Calculated properties

gaseous CH2=CHCN⁻, doublet, anion of: acrylonitrile by ωB97X-D3(BJ) (remark: more diffuse functions might bind the anion more; the ion is at best metastable) → Hirshfeld spin density on the carbon bearing no hydrogen atoms 0.08, unpaired spin population on nitrogen from Hirshfeld analysis 0.17